First-principles data

(001) Li17Mg18Ni4 surface (I4/mmm)
functional: DFT (r2SCAN)
vacuum work function: 3.0 eV

AgPS3 (P42/mnm)
functional: r2SCAN+rVV10
theoretical E_g^dir: 1.90 eV

Zn12InHfTi4O7N11 (Pc)
functional: DFT (r2SCAN)
ρ: 5.75 g/cc
energy above the convex hull of competing phases: 36 meV/atom
E_coh: 4.49 eV per atom

Ag2HgSiSe4 (Pmn2_1), elements: metals
functional: r2SCAN+rVV10
lowest E_f (antisite pair): 0.08 eV

(111) Tc3Sb3As4 surface (Im-3m)
functional: r2SCAN+rVV10
γ_surf: 1.1 J/m²

Zr2Se (Pnnm)
functional: r2SCAN+rVV10
elastic shear modulus: 62 GPa
E-modulus: 161 GPa

ThOs2P2 (P3_221)
functional: DFT (r2SCAN)
elastic shear modulus: 72 GPa
E-modulus: 193 GPa

SrIr4Ga3Bi (P4/nmm)
functional: DFT (r2SCAN)
formation enthalpy: -0.4 eV per atom